formula & system & functional & isotropic part of the nitrogen-14 hyperfine tensor [MHz] & axial part b of the ¹⁴N hyperfine interaction (A∥ = a$_{iso}$ + 2b) [MHz] & ¹⁴N NQCC [MHz] & Voronoi spin population of the atom [electrons] \\
\hline
β-silicon nitride & Mg–vacancy defect pair (Mg$_{Si}$–V$_{N}$), charge -2, spin 1/2, on the N site with 3 Si at a mean 1.73 Å, about Cs symmetry, nucleus: N with 3 Si at 1.72 to 1.78 Å, 1.78 Å from the atom with the most spin, mean of 2 alike & PBEsol on HSE06 geometries & 17.9 & 1.90 & -2.12 & 0.043 \\